| formula | space group | theory | remark | result |
|---|---|---|---|---|
| SrMgPd2In4 | Amm2 | r2SCAN meta-GGA | - | elastic modulus c11 96.1 GPa; elastic modulus c12 63.6 GPa; elastic modulus c13 46.4 GPa; elastic modulus c22 104 GPa; elastic modulus c23 41.9 GPa; elastic modulus c33 102 GPa |
| GaCrSe3 | Cmc2_1 | r²SCAN+rVV10 | - | calculated min. direct gap 1.32 eV |
| Sr2CuWO6 | I4/m | r2SCAN meta-GGA | - | mean Sr Bader volume 15.8 Å^3; mean Cu Bader volume 8.8 Å^3; mean W Bader volume 8.4 Å^3; mean O Bader volume 12.6 Å^3 |
| C12H19NO3 | P1 | r²SCAN+rVV10 | - | linear pressure coefficient of Eg -33.7 meV/GPa; calculated derivative of the band gap with respect to ln V 0.37 eV; calculated V(∂Eg^dir/∂V) 0.54 eV; bulk modulus B 10.9 GPa |
| Fe2Ir | Cmcm | r2SCAN meta-GGA | - | absorptive part ε2 of the interband dielectric function averaged from 800 to 2500 nm 33 |
| Sc4Rh5Al | P4/mmm | r2SCAN meta-GGA | - | CIE L* 74; a* (CIELAB colour) 2; CIELAB b* (+ yellow, − blue) 16; C* 16 |
| PbTaF7 | P2_1/m | HSE06 hybrid DFT | - | calculated Eg 6.81 eV |
| MoGe | P2_13 | r2SCAN meta-GGA | metallic, and in good metals electrons carry most of the heat | electronic thermal conductivity at room temperature from the Wiedemann–Franz law (PBEsol) 9.3 W m-1 K-1; Pugh's ductility index (B/G) 1.75; compressional wave velocity 6.23 km s⁻¹; transverse wave speed cT 3.55 km s⁻¹; mean sound speed 3.95 km s⁻¹; Debye temperature 473 K; minimum phonon thermal conductivity 1.2 W m-1 K-1 |
| Ba2Mg6In | C2/m | r2SCAN meta-GGA | - | ε2 at 3 eV excluding the intraband (Drude) term 7.8; ε2 at 5 eV excluding the intraband (Drude) term 1.8 |
| LaAuS | R-3m | r²SCAN+rVV10 | - | E_form -1.61 eV/atom |
| EuGa4 | I4/mmm | r2SCAN meta-GGA | - | DOS at EF 0.27 per eV per atom |
| LaCu3Rh4O12 | Im-3 | r2SCAN meta-GGA | - | volume per atom 10.3 A^3/atom |
| SrLa2Ga6 | P6/mmm | r2SCAN meta-GGA | - | bulk elastic modulus 64 GPa |
| MgW2O6 | Pmn21 | HSE06 hybrid DFT | - | calculated min. direct gap 0.77 eV |
| SrPdZn2Al | Imm2 | r2SCAN meta-GGA | - | DOS at EF 0.49 per eV per atom |
| Cu4Ag | P4/nmm | r2SCAN meta-GGA | - | mean Cu Bader volume 11.8 Å^3; mean Ag Bader volume 16.2 Å^3 |